Simulation summary

GeS2 in Fdd2, orthorhombic, (010) face, 15.0 Å thick by DFT (PBEsol) → ionization potential 6.1 eV
Mn3Fe3Ni in R3m by r2SCAN-L → density of states within about 0.4 eV of the Fermi level 1.114 states/eV per atom, spin polarisation near the Fermi level 11.35 %, largest spin moment on one atom 2.475 μB
TaRhNi2 in Amm2, neutral Ni vacancy (site 1 of 3), 32-atom cell, from the pure elements by r2SCAN+rVV10 → defect formation energy 2.1 eV
Be2SnGeP4 in I-4 by PET-OMAD-S (machine-learned potential) → energy of formation -0.2 eV per atom